Within r2SCAN, LuNb2Al4 (I4/mmm) is found to have a density of states N(E) averaged over approximately E_F ± 0.2 eV of 0.424 states/eV per atom. Within LAK, AlGa (R-3m) is found to have a density of states N(E) averaged over approximately E_F ± 0.2 eV of 0.360 states/eV per atom and a Fermi velocity averaged over the Fermi surface of 15.28 10⁵ m/s. Within HSE06, TlRhNbLi (F-43m) is found to have a formation energy from the elements of -0.3 eV per atom. Within PBEsol, SnMg2SiN4 (I-42m) (at 3 gigapascals) is found to have a reciprocal of the direction-averaged inverse hole effective mass of 1.440 m₀. Within PBEsol, Al2CuO4 (Fd-3m) (at 3 gigapascals) is found to have a magnetization M of 0.1 μB per atom. Within HSE12, In2Zn3Se6 (R3) (ε_[11-20] = +2.25%, uniaxial) is found to have a calculated lowest direct bandgap of 2.184 eV. NbAu6Ag (C2/m) was studied in r2SCAN, where its mean atomic volume equals 17 Å³/atom. Au3Ti (Pmmn) was studied in HSE06 (remark: doubtful: it includes the strain energy of another functional's geometry), where its formation energy from the elements equals -0.3 eV per atom. Zn3IrTa4 (Pmmm) was studied in HISS, where its calculated bandgap equals 0.0 eV. Within PET-OMat-S (machine-learned potential), AlGaPd2Co2Mn2 (P-4m2) is found to have a frequency of the lowest Γ-point optical mode (negative values denote imaginary frequencies) of 89.32 cm^-1. XeF4 (I4/m) (at 8 gigapascals) was studied in r2SCAN+D3(BJ) (remark: without LO-TO splitting), where its highest Γ-point phonon frequency equals 550 cm^-1. Ti4Bi2NaKO12 (Amm2) was studied in HSE06, where its calculated bandgap equals 4.0 eV. Within HSE06, BiAsSe3 (P21/m) (remark: doubtful: it includes the strain energy of another functional's geometry) is found to have a formation energy from the elements of -0.2 eV per atom. ZnMnSrAs (P4/nmm) (with the lattice vectors of SrMnZnP) was studied in HSE06 (remark: doubtful: a control may not isolate what it is meant to, or may not be quite as described), where its magnetization M equals 1.0 μB per atom. Pb5C3Ge2 (P3m1) was studied in SCAN (remark: doubtful: it includes the strain energy of another functional's geometry), where its formation energy from the elements equals 1.1 eV per atom. Within vdW-DF-cx, delafossite CuScO2 (R-3m) is found to have a Hill shear modulus of 45.68 GPa, a VRH-averaged elastic modulus E of 124.0 GPa, an elastic stiffness constant C11 of 214.0 GPa, an elastic stiffness constant C12 of 69.92 GPa and an elastic stiffness constant C13 of 103.1 GPa. Rb3KIn4Bi4H4 (R3m) was studied in PET-OMAD-S (machine-learned potential), where its bulk modulus B_0 equals 19 GPa. Within PBEsol, RuPt2AgAu4 (R-3m) is found to have a magnetization M of 0.2 μB per atom. Within HSE12s, PdCoTi6 (Pm-3) is found to have a mean atomic volume of 15 Å³/atom. FeOCl (P2/c) was studied in LDA+U, where its magnetization M equals 0.0 μB per atom. Al3B4P5As2 (Imm2) (ε_biax = +1.5% in the (010) plane, all other strains zero) was studied in rMS-RPBEl, where its E_strain equals 6.430 meV/atom and its half-trace of the in-plane stress tensor (compression negative) equals 4.228 GPa. SnHf2GeO8 (Cmmm) was studied in r2SCAN, where its mean atomic volume equals 12 Å³/atom. Ti2Rh4NiPd (Cmmm) was studied in PBEsol, where its density of states N(E) averaged over approximately E_F ± 0.2 eV equals 0.885 states/eV per atom. Within PBEsol, SnAgLiN2 (P-4m2) (remark: without LO-TO splitting) is found to have a highest Γ-point phonon frequency of 571 cm^-1.